HfS2 (space group P6_3/mmc)
functional: vdW-DF2
energy relative to the octahedral (1T) structure: 237.3 meV/atom